crystal & symmetry & theory & magnetic moment per atom [μB/atom] \\
\hline
Cu3Ga2P4 & R-3m & r2SCAN+rVV10 & 0.0 \\
tetragonal ScWCu$_2$C & P4/nmm & r2SCAN & 0.0 \\
trigonal Zn$_3$Be$_2$O$_5$ & P3 & r2SCAN & 0.0 \\
Cr2GeTe3 & P63/mmc & r2SCAN+rVV10 & 1.3 \\